{"compound": "CoPt5", "space_group": "P-62m", "system": "(10-10) surface, 12.3 Å film", "method": "WC", "D(E) averaged from about 0.2 eV below to about 0.2 eV above E_F [states/eV per atom]": 1.650, "spin polarization near E_F [%]": -25.01, "largest local spin magnetic moment μ_spin [μB]": 2.085}